At the DD-RSH-CAM level, Ba on Ge's site in GeSi3 [P-4m2] (an ordered alloy) (remark: this method missed its lab check on levels) shows an E_ZPL (hole capture, initial charge -1) of 0.53 eV, a relaxation energy E_rel (hole capture, initial charge -1) of 0.08 eV, a ⟨ħω⟩ (h⁺ capture, initial q = -1) of 29 meV, a lower-bound estimate of the Huang–Rhys parameter S for hole trapping in charge state -1 of 2.8, a classical barrier for nonradiative hole capture in charge state -1 of 0.62 eV and an emission peak energy for radiative hole capture in charge state -1 of 0.45 eV.

At the HSE level, Nb on In's site in zinc-blende InP [F-43m] shows a ZPL (e⁻ capture at q = +1) of 0.81 eV, a relaxation energy for electron capture in charge state +1 of 0.16 eV, a mean phonon energy ħω for electron capture at q = +1 of 30 meV, a lower-bound Huang-Rhys factor for capture of an electron by the defect with charge +1 of 5.3, a classical ΔEb for nonradiative electron capture at charge +1 of 0.67 eV and a photoluminescence peak energy for radiative recombination of a conduction-band electron with the defect in charge state +1 of 0.65 eV.

According to HSE, a Ti atom occupying an Al lattice site in monoclinic Al7ScN8 [No. 8] (an ordered alloy, on the 2a site with 4 N neighbours at a mean 1.91 Å) (remark: this method missed its lab check on levels) has an E_ZPL (hole capture, initial charge 0) of 3.48 eV, a relaxation energy E_rel (hole capture, initial charge 0) of 0.82 eV, a ⟨ħω⟩ (h⁺ capture, initial q = 0) of 81 meV, a lower-bound estimate of the Huang–Rhys parameter S for hole trapping in charge state 0 of 10.1, a classical barrier for nonradiative hole capture in charge state 0 of 2.16 eV and an emission peak energy for radiative hole capture in charge state 0 of 2.66 eV.

According to DD-RSH-CAM, a Zn atom occupying a Si lattice site in α-Si3N4 (on the 6c site with 4 N neighbours at a mean 1.73 Å) has a ZPL (e⁻ capture at q = -1) of 4.98 eV, a relaxation energy for electron capture in charge state -1 of 0.94 eV, a mean phonon energy ħω for electron capture at q = -1 of 93 meV, a lower-bound Huang-Rhys factor for capture of an electron by the defect with charge -1 of 10.2, a classical ΔEb for nonradiative electron capture at charge -1 of 4.32 eV and a photoluminescence peak energy for radiative recombination of a conduction-band electron with the defect in charge state -1 of 4.04 eV.

According to HSE, Ba on Sn's site in rutile SnO2 [P42/mnm] has an E_ZPL (hole capture, initial charge -2) of 1.54 eV, a relaxation energy E_rel (hole capture, initial charge -2) of 0.63 eV, a ⟨ħω⟩ (h⁺ capture, initial q = -2) of 53 meV, a lower-bound estimate of the Huang–Rhys parameter S for hole trapping in charge state -2 of 11.9, a classical barrier for nonradiative hole capture in charge state -2 of 0.33 eV and an emission peak energy for radiative hole capture in charge state -2 of 0.91 eV.

According to DD-RSH-CAM, interstitial Pd in wurtzite GaN (remark: a lower state may be missing; a charge may not be stable; this method missed its lab check on levels) has a ZPL (e⁻ capture at q = +1) of 2.16 eV, a relaxation energy for electron capture in charge state +1 of 0.82 eV, a mean phonon energy ħω for electron capture at q = +1 of 62 meV, a lower-bound Huang-Rhys factor for capture of an electron by the defect with charge +1 of 13.1, a classical ΔEb for nonradiative electron capture at charge +1 of 0.55 eV and a photoluminescence peak energy for radiative recombination of a conduction-band electron with the defect in charge state +1 of 1.34 eV.

At the r2SCAN with HSE06 band edges level, a Hf atom occupying an Al lattice site in sapphire (Al2O3) (remark: this method missed its lab check on levels) shows an E_ZPL (hole capture, initial charge 0) of 6.87 eV, a relaxation energy E_rel (hole capture, initial charge 0) of 1.16 eV, a ⟨ħω⟩ (h⁺ capture, initial q = 0) of 89 meV, a lower-bound estimate of the Huang–Rhys parameter S for hole trapping in charge state 0 of 13.1, a classical barrier for nonradiative hole capture in charge state 0 of 6.99 eV and an emission FWHM at 300 K for hole capture in charge state 0 of 0.78 eV.

At the HSE level, a Mn atom occupying a W lattice site in 2H-WSe2 (remark: this method missed its lab check on levels) shows an E_ZPL (hole capture, initial charge -1) of 0.87 eV, a relaxation energy E_rel (hole capture, initial charge -1) of 0.06 eV, an emission peak energy for radiative hole capture in charge state -1 of 0.81 eV and an emission FWHM at 300 K for hole capture in charge state -1 of 0.13 eV.

At the r2SCAN+rVV10 with HSE06 band edges level, a B atom occupying a Mo lattice site in molybdenite (MoS2) [No. 194] (remark: this method missed its lab check on levels) shows a ZPL (e⁻ capture at q = 0) of 1.05 eV, a relaxation energy for electron capture in charge state 0 of 0.03 eV and a full width at half maximum of the emission band at 300 K for electron capture at charge 0 of 0.09 eV.

At the r2SCAN with HSE06 band edges level, a Sb atom occupying a Zr lattice site in orthorhombic ZrHfO4 [No. 65] (remark: this method missed its lab check on levels) shows an E_ZPL (hole capture, initial charge -1) of 3.04 eV, a relaxation energy E_rel (hole capture, initial charge -1) of 1.16 eV, a ⟨ħω⟩ (h⁺ capture, initial q = -1) of 67 meV, a lower-bound estimate of the Huang–Rhys parameter S for hole trapping in charge state -1 of 17.3, a classical barrier for nonradiative hole capture in charge state -1 of 0.77 eV and an emission FWHM at 300 K for hole capture in charge state -1 of 0.71 eV.

According to DD-RSH-CAM, interstitial Co in tetragonal TiPbO3 (remark: a lower state may be missing; this method missed its lab check on levels) has an E_ZPL (hole capture, initial charge +1) of 2.79 eV, a relaxation energy E_rel (hole capture, initial charge +1) of 1.01 eV, a ⟨ħω⟩ (h⁺ capture, initial q = +1) of 79 meV, a lower-bound estimate of the Huang–Rhys parameter S for hole trapping in charge state +1 of 12.8, a classical barrier for nonradiative hole capture in charge state +1 of 0.78 eV and an emission peak energy for radiative hole capture in charge state +1 of 1.78 eV.

At the DD-RSH-CAM level, an Y atom occupying a Si lattice site in tetragonal HfSiO4 [No. 141] (remark: this method missed its lab check on levels) shows a ZPL (e⁻ capture at q = 0) of 6.20 eV, a relaxation energy for electron capture in charge state 0 of 1.80 eV, a mean phonon energy ħω for electron capture at q = 0 of 87 meV, a classical ΔEb for nonradiative electron capture at charge 0 of 2.67 eV, a photoluminescence peak energy for radiative recombination of a conduction-band electron with the defect in charge state 0 of 4.39 eV and a full width at half maximum of the emission band at 300 K for electron capture at charge 0 of 0.97 eV.

According to DD-RSH-CAM, Ce at a substitutional site in diamond cubic Si (remark: not converged with the cell's size; a charge may not be stable; not checked against measurements) has an E_ZPL (hole capture, initial charge 0) of 0.58 eV.

According to DD-RSH-CAM, Ti on Dy's site in Dy2O3 [Ia-3] (on the 8a site with 6 O neighbours at a mean 2.28 Å) (remark: this method missed its lab check on levels) has an E_ZPL (hole capture, initial charge 0) of 4.39 eV, a relaxation energy E_rel (hole capture, initial charge 0) of 1.27 eV, a ⟨ħω⟩ (h⁺ capture, initial q = 0) of 67 meV, a lower-bound estimate of the Huang–Rhys parameter S for hole trapping in charge state 0 of 19.0, a classical barrier for nonradiative hole capture in charge state 0 of 1.90 eV and an emission peak energy for radiative hole capture in charge state 0 of 3.11 eV.

According to HSE, an As atom occupying a Cu lattice site in cuprite Cu2O has an E_ZPL (hole capture, initial charge -1) of 1.53 eV, a relaxation energy E_rel (hole capture, initial charge -1) of 0.90 eV, an emission peak energy for radiative hole capture in charge state -1 of 0.63 eV and an emission FWHM at 300 K for hole capture in charge state -1 of 0.51 eV.

According to HSE, a Mn atom occupying a Zr lattice site in m-ZrO2 (remark: this method missed its lab check on levels) has an E_ZPL (hole capture, initial charge -2) of 2.74 eV, a relaxation energy E_rel (hole capture, initial charge -2) of 1.40 eV, a ⟨ħω⟩ (h⁺ capture, initial q = -2) of 58 meV, a lower-bound estimate of the Huang–Rhys parameter S for hole trapping in charge state -2 of 24.1, a classical barrier for nonradiative hole capture in charge state -2 of 0.32 eV and an emission peak energy for radiative hole capture in charge state -2 of 1.33 eV.